First-principles data

| Compound | Symmetry | Theory | E_form [eV atom⁻¹] |
|---|---|---|---|
| Y3MgAgAu2Cd2 | Amm2 | r2SCAN | -0.63 |